We ran hybrid DFT (HSE06) on CsRbFeF$_{6}$ (I$\bar{4}$m2, no. 119) and found that its calculated energy band gap is 2.07 eV.